Computed values

Bi₄Nb₅ (space group I4/m) by DFT-r2SCAN => colour CIELAB (L*) 76, colour CIELAB (a*) 2, colour CIELAB (b*) 2, colour CIELAB (C*) 3
GaZr (space group Cmcm) by DFT-r2SCAN => colour CIELAB (L*) 70, colour CIELAB (a*) 6, colour CIELAB (b*) -1, colour CIELAB (C*) 6